DFT results

HSE06 at r2SCAN's lattice run on cubic BAs (F-43m), C on As's site next to interstitial H, charge 0, C3v symmetry finished: length of the H–C bond at the defect center in a supercell of 64 lattice sites with single-k-point sampling = 1.223 Å
PBEsol at r2SCAN's lattice run on 3C-SiC (F-43m), vacancy of Si next to interstitial H, 3C polytype, charge -1, C3v symmetry finished: hydrogen–carbon bond distance in the defect center = 1.112 Å